DFT results

Task: estimate the RPBE result for an isolated Rh adatom at an In-alloyed A-type step edge on Rh(111) (In in alternate edge sites) (remark: the same calculation in r2SCAN+rVV10 missed its lab check on metal adatoms; the added element's arrangement is assumed).
Answer: adsorption energy at the step's foot, from the free atom (negative if bound) -4.629 eV

Task: estimate the RPBE result for an isolated Cu adatom at an W-alloyed A-type step edge on Cu(111) (W in alternate edge sites) (remark: the same calculation in r2SCAN+rVV10 missed its lab check on metal adatoms; the slab's magnetism may be an artefact; the added element's arrangement is assumed).
Answer: adsorption energy at the step's foot, from the free atom (negative if bound) -3.110 eV

Q: What does RPBE give for a single Ru adatom at a B step (with a triangular microfacet), with Bi in every third site of its edge, of Ru(0001) (remark: the same calculation in r2SCAN+rVV10 missed its lab check on metal adatoms; the adatom is metastable, as it's lower once it enters or rearranges the surface; functionals disagree on its spin; the added element's arrangement is assumed)?
A: The adsorption energy at the step's foot, from the free atom (negative if bound) is -5.157 eV.

Task: estimate the RPBE result for Ir/Ir(111), single adatom at a B-type step with alternating Ir and Ti edge atoms (remark: the same calculation in r2SCAN+rVV10 missed its lab check on metal adatoms; the adatom is metastable, as it's lower once it enters or rearranges the surface; the added element's arrangement is assumed).
Answer: adsorption energy at the step's foot, from the free atom (negative if bound) -5.781 eV